DFT results

low-density a-InGaZnO4 (ρ = 5.53 g/cm³), H atom (neighbours Zn at 1.82 Å (which has 3 O), In at 1.85 Å (4 O); nearest O at 2.33 and 2.58 Å) at an O vacancy holding one H (charge 0; as H on metal; the missing O was bonded to 2 In and 1 Ga; nearest metals In at 1.7 Å, In at 2.1 Å, Ga at 2.9 Å, Zn at 3.0 Å and Ga at 3.1 Å) | HSE06 on r2SCAN geometries (remark: a learned potential made the glass; it may ionize in a larger cell; this form is never the stable one in HSE06) | integrated s spin density within the atom's PAW sphere: 0.040 electrons